Within r²SCAN molecular dynamics, a recoiling C atom in SiC in F4̄3m, no. 216 (bonded to 4 Si, 184-atom cell at 0 K, kicked along [0.75 0.4 1], 54° from pointing at a bonded neighbour, on a line that passes 1.0 Å from the C atom 2.9 Å ahead, one trajectory after a recoil of 27.1 eV) is found to have a kinetic energy of the primary knock-on atom at 23.74 fs of 5.94 eV, a kinetic energy of the primary knock-on atom at 36.39 fs of 1.89 eV, a kinetic energy of the primary knock-on atom at 55.94 fs of 0.30 eV, a kinetic energy of the primary knock-on atom at 82.42 fs of 0.50 eV, a kinetic energy of the primary knock-on atom at 121.81 fs of 0.82 eV and a kinetic energy of the primary knock-on atom at 181.83 fs of 0.57 eV. A recoiling N atom in Si₃N₄ (β-Si3N4 structure, on a threefold axis, bonded to 3 Si, 182-atom cell at 0 K, kicked about 3° off [11-20], 22° from pointing at a bonded neighbour, on a line that passes 0.2 Å from the N atom 4.8 Å ahead, one trajectory after a recoil of 32.6 eV) was studied in r²SCAN molecular dynamics, where its kinetic energy of the primary knock-on atom at 293.91 fs equals 0.10 eV. A recoiling Al atom in Al₂O₃ (corundum structure, bonded to 6 O, 190-atom cell at 0 K, kicked along [1 -0.1 -0.9 0.02], 42° from pointing at a bonded neighbour, on a line that passes 0.5 Å from the Al atom 2.8 Å ahead, one trajectory after a recoil of 88.7 eV) was studied in r²SCAN molecular dynamics, where its kinetic energy of the primary knock-on atom at 3.13 fs equals 79.93 eV, its kinetic energy of the primary knock-on atom at 4.98 fs equals 67.00 eV, its kinetic energy of the primary knock-on atom at 7.49 fs equals 46.54 eV, its kinetic energy of the primary knock-on atom at 11.15 fs equals 20.27 eV, its kinetic energy of the primary knock-on atom at 16.17 fs equals 2.52 eV and its kinetic energy of the primary knock-on atom at 24.49 fs equals 0.54 eV. Within r²SCAN molecular dynamics, a recoiling O atom in SiO₂ (α-quartz structure, bonded to 2 Si, 180-atom cell at 0 K, kicked along [1 -0.75 -0.25 0.2], 66° from pointing at a bonded neighbour, on a line that passes 1.4 Å from the O atom 3.0 Å ahead, one trajectory after a recoil of 17.2 eV) (remark: may be off, as a trajectory didn't conserve energy well) is found to have a kinetic energy of the primary knock-on atom at 3.14 fs of 16.30 eV, a kinetic energy of the primary knock-on atom at 3.95 fs of 15.89 eV, a kinetic energy of the primary knock-on atom at 5.58 fs of 14.95 eV, a kinetic energy of the primary knock-on atom at 8.15 fs of 12.98 eV, a kinetic energy of the primary knock-on atom at 13.05 fs of 7.92 eV and a kinetic energy of the primary knock-on atom at 19.73 fs of 3.86 eV.